First-principles data

Compound; Case; Functional; Closest O···Ti contact, O of the molecule to Ti of the surface [angstrom]; Height of the precursor Ru atom above the topmost heavy atom of the undisturbed layer [angstrom]; net Bader charge of the adsorbed molecule [e]
bare TiN(100) surface; "tricarbonyl(trimethylenemethane)ruthenium adsorbed on a full inhibitor layer of methanethiol (bound by MeSH → CH3S* + ½ H2; 6.2 per nm²), less one molecule per cell,, 1.78 nm² cell"; r²SCAN+rVV10; 2.53; 2.1; -0.04